Calculated properties

At the DFT-HSE06 level, ilmenite-type MgGeO3 shows a lattice thermal conductivity along a at 300 K by the Boltzmann equation in HSE06 of 17.60 W/(m K), a lattice thermal conductivity along b at 300 K by the Boltzmann equation in HSE06 of 17.60 W/(m K), a lattice thermal conductivity along c at 300 K by the Boltzmann equation in HSE06 of 13.68 W/(m K), a free path beyond which half of the heat is carried at 300 K by the Boltzmann equation in HSE06 of 62.3 nm, a mean lattice thermal conductivity with one isotope of each element at 300 K by the Boltzmann equation in HSE06 of 16.72 W/(m K) and a share of the heat-carrying phonons' scattering that is by four-phonon collisions at 300 K by the Boltzmann equation in HSE06 of 3.0 %.